DFT-LDA run on HfZrSe4, sheet, +3% uniaxial strain along a shortest lattice vector finished: lowest q = 0 optical phonon frequency ν_opt (minus sign if imaginary) = 50.90 cm-1
r²SCAN+D3(BJ) run on CuAlO2 (I4mm), pressurized to 8 GPa finished: electronic density of states near the Fermi level (within about 0.2 eV) = 0.280 states/eV per atom, ⟨vF⟩ = 3.072 10⁵ m/s
GGA-PBEsol run on Al2B4N3P3 (Cm) finished: electronic density of states near the Fermi level (within about 0.4 eV) = 0.092 states/eV per atom
DFT-LDA run on ordered Mg0.2Zn0.8S0.8Se0.2 (R3m), +0.75% [1-100] uniaxial strain finished: average Poisson strain = -0.231 %
PET-OMat-S (machine-learned potential) run on ordered Sc0.4In0.4Ga0.2N (R3m) finished: atomic volume = 11.8 A^3/atom
SevenNet-0+D3(BJ) (machine-learned potential) run on Mg3ZnO4 (R-3m), -1% biaxial strain in the (0001) plane finished: strain energy Es = 1.971 meV per atom, mean in-plane stress (negative in compression) = -3.413 GPa
GGA-PBEsol run on TlCrF3 (P4/mmm), on the lattice of KCrF3 finished: magnetic moment = 0.80 μB per atom
GGA-PBE run on La2SbF2Cl (P4mm), in the unit cell of La2AsF2Cl finished: average nearest-neighbor distance = 2.685 Å, average distance from the Sb site to its 5 nearest neighbors = 3.121 Å
SCAN run on RbPbI2Br (Pmmm), at 2 GPa finished: computed bandgap energy = 1.80 eV
PET-OMat-S+D3(BJ) (machine-learned potential) run on W2MoSi6 (C222), pressurized to 5 GPa finished: lowest q = 0 optical phonon frequency ν_opt (minus sign if imaginary) = 151.9 cm-1
HSE03 run on FeAlO3 (R32), pressurized to 6 GPa finished: computed Eg^dir = 3.640 eV, largest atomic spin magnetic moment = 3.903 μ_B
DFT-LDA run on Ge3Sn (P-4m2), +1.2% uniaxial strain along [110] finished: atomic volume = 24.6 A^3/atom